compound	symmetry	case	theory	²⁷Al nuclear quadrupole coupling constant (NQCC) [MHz]	η	net unpaired spin inside the atomic Voronoi polyhedron [electrons]	spin-up minus spin-down s occupation in the atom's PAW sphere [electrons]	integrated p spin density inside the atomic PAW sphere [electrons]	atomic d spin population ρd (PAW sphere) [electrons]
wurtzite AlN	P63mc	Hf on Al's site next to Mg on Al's site, charge +1, spin 1/2, about Cs symmetry, nucleus: Al with 4 N at 1.87 to 1.91 Å, 1.91 Å from the atom with the most spin, mean of 2 alike	HSE06	5.96	0.38	-0.004	-0.003	-0.005	0.004